HISS run on V_O defect in the interface region of a-Al2O3 on a-InGaZnO4, 0.6 Å into the amorphous Al2O3 from interface 1, total charge 0, reaction: the O vacancy + H2 → 2 H on its cations (remark: one path at one site in one model; an end point may not be fully relaxed; may include a change elsewhere in the stack; its electrons have left the vacancy; not checked against measurements) finished: back-reaction barrier, Eb,rev = 0.88 eV
ωB97M-V/SMD//B3LYP-D4 with 12 explicit outer waters run on the aqueous half-reaction [MoOCl(OH)2(H2O)2] + H⁺ + e⁻ ⇌ [MoCl(OH)3(H2O)2] (remark: the method's mean absolute error on like measurements is 0.19 V) finished: E⁰ vs. standard hydrogen electrode = -0.05 V
r2SCAN-D4//PBE0-D3(BJ) run on gas-phase reaction Hf(OMe)3(OiPr) → Hf(OH)(OMe)3 + propene (remark: not checked against measurements) finished: reaction enthalpy change, ΔH_rxn (298 K) = 71.5 kJ/mol
r2SCAN on HSE06 geometries run on c-In2O3, S_O defect, +1 charge state, S = 1/2, symmetry close to C1 (remark: this charge is never the stable one) finished: total net spin on indium atoms = 0.01 electrons, total net spin on oxygen atoms = 0.57 electrons, total net spin on sulfur atoms = 0.41 electrons
ωB97M-V/SMD//B3LYP-D4 run on aqueous HF + Zr(OH)3(OHf(OH)3) reaction that gives HfF(OH)3 + Zr(OH)4, 1 M in pure H2O, no dissociation, no explicit solvent waters (remark: checked against only a few measurements; the continuum hydrates HF too weakly) finished: free-energy change ΔG from reactants to products at 25 °C = -51.3 kJ/mol, electronic energy of reaction = -28.4 kJ/mol
r2SCAN+rVV10 run on zinc- and vanadium-codoped wurtzite AlN, with 8.33% and 4.17% of cation sites occupied, respectively, zero external stress, random alloy modelled by one Al42Zn4V2N48 SQS (remark: not checked against measurements) finished: a lattice parameter = 3.119 Å, cell length c = 4.998 Å
HSE06+D3(BJ)//r2SCAN+rVV10 run on Mo_4/1T-PtSe2 (monolayer), lowest-energy structure found, unreacted with the surface (remark: the same calculation in r2SCAN+rVV10 missed its lab check; rests on an intact structure that is metastable against reacting with the surface; the program warned about an electronic state; the heaped form may be barely stable, or a saddle) finished: island binding energy per atom with respect to well-separated adatoms (> 0 if bound) = 1.35 eV, Eb = (E_slab + n E_atom − E_cluster/slab)/n = 3.06 eV, dissociation energy into adsorbed 2-atom and 2-atom clusters = 2.49 eV
r2SCAN+rVV10 run on α-cristobalite SiO2(101) with 4.9 Q3 silanols (single Si-OH) per nm², reaction O-AlMe(OiPr)* + H → O-AlMe* + iPrOH (ligand's removal by a hydrogen atom; following O-H* + AlMe2(OiPr) → O-AlMe(OiPr)* + CH4; the grafted Al is bonded to one O and one OH of the surface), 1.63 nm² surface cell finished: q_Bader of the reacting Al atom at the TS = 2.00 e, q_Bader of the reacting O atom at the TS = -1.25 e, q_Bader of the reacting H atom at the TS = 0.41 e